DFT results

CaLiBi in P4/nmm / DFT (r2SCAN) (remark: doubtful) / average electron effective mass 0.93 m_0
β-tin Si in I41/amd / DFT (LDA) / near-Fermi-level density of states (DOS, window half-width ≈ 0.2 eV) 0.350 states/eV per atom / Fermi-surface average of vF 12.61 10⁵ m/s
Ba4AlFeNb2O12 in Amm2, +4.5% strain along the [010] axis, no transverse cell relaxation / PBEsol+U / total magnetic moment per atom 0.25 μB per atom
lithium indium oxide LiInO2 in R-3m, uniaxially strained by -1.5% along [0001] / DFT-PBEsol / volume 10.8 Å³ per atom